## amorphous InGaZnO4, Zn atom (with a share of the trapped electrons; neighbours O at 1.96, 1.99 and 2.11 Å; nearest metal Ga at 2.46 Å; 3.58 Å from the defect) at interstitial H (charge -1; as a hydroxyl; nearest metals In at 2.6 Å, Zn at 2.6 Å, Ga at 2.7 Å, In at 2.7 Å and In at 2.7 Å)
r2SCAN results
remark: a learned potential made the glass; metals trap two of the electrons, and in HSE06 such forms are almost never as stable as charge +1
change in s-orbital occupation in the atomic sphere relative to the same atom in the defect-free structure: 0.05